Simulation summary

[r2SCAN+rVV10] C10H6O4 (Fdd2): VB1–VB2 splitting = 0.00 eV
[r2SCAN+rVV10] CsAuS3 (C2/c): VB1–VB2 splitting = 0.00 eV